Calculated properties

HSE06 run on trigonal ScAlTeO6 (P312, no. 149), temperature: 300 finished: κ_L,c (300 K, BTE, HSE06) = 11.09 W m-1 K-1
r²SCAN run on tetragonal Ta3Ge2 (P4/mbm, no. 127) finished: G = 97 GPa, E = 251 GPa
r²SCAN run on BaMgPd2O6 (P-31m), (0001) surface (remark: may be polar) finished: surface formation energy = 1.63 J/m²
r²SCAN run on cubic Cr3Co2SiN (Fd-3m, no. 227) finished: volume = 10.6 Å3/atom
r²SCAN run on tetragonal LiBe2AlS4 (I-4, no. 82) finished: theoretical density = 2.24 g/cm^3, cohesive energy per atom = 4.37 eV atom⁻¹
HSE06 run on pyrochlore Lu2Ti2O7 (Fd-3m) finished: electronic part of the relative permittivity (ε_el) = 4.90, lowest zone-center optical phonon frequency = -21 cm^-1, frequency of the highest optical mode at the Γ point (LO–TO splitting included) = 815 cm^-1
r²SCAN run on Mg6B11N2 (R-3m) finished: theoretical density = 2.58 g/cm^3, E_compound − E_competing phases = 128 meV per atom, cohesive energy per atom = 4.92 eV atom⁻¹, DOS at the Fermi level = 0.26 per eV per atom
r²SCAN run on MgTiIr2 (Fm-3m) finished: volume = 14.6 Å3/atom
HSE06 run on orthorhombic Ca2CdAs2 (Cmc21, no. 36) finished: total magnetic moment per atom = 0.00 μB per atom
r²SCAN run on cubic Ca2NiCuH6 (Fm-3m, no. 225) finished: difference in reflectivity between polarization directions at a wavelength of 555 nm = 0 points
an index that was given by hand run on tetragonal YTaIr2Sb2 (I-42d, no. 122), gap: HSE06, wavelength: 365, period: 100, width: 30, height: 150 (remark: a lower bound, with an index that was given by hand) finished: WGP ER (λ = 365 nm) = 67.6 dB
r2SCAN+rVV10 run on orthorhombic Cs4Pd (Cmcm, no. 63) finished: enthalpy of formation = 0.03 eV atom⁻¹
r2SCAN+rVV10 run on monoclinic thionyl difluoride (SOF2) (Cm, no. 8) finished: incompressibility = 10 GPa
Boltzmann equation in r2SCAN run on triclinic CsInWO4BrCl (P-1, no. 2) finished: coherence fraction κ_C/(κ_P + κ_C) at 300 K from r2SCAN BTE calculations = 37.93 %, anisotropy factor κ_lat(max)/κ_lat(min) at T = 300 K from the BTE with the r2SCAN meta-GGA = 2.01, worst-direction phonon thermal conductivity k_ph at 300 K (Boltzmann transport, r2SCAN) = 0.35 W m-1 K-1, ⟨Γ/ω⟩ (phonon BTE, r2SCAN, 300 K) = 5.95 %, average κ_L (r2SCAN, 300 K) = 0.52 W m-1 K-1
HSE06 run on tetragonal BaZn2Ga2N4 (P42/m, no. 84) finished: calculated band gap = 2.12 eV
DD-r2SCANH with spin-orbit coupling run on trigonal BaCdZnP2 (P3m1, no. 156) finished: calculated band gap = 1.38 eV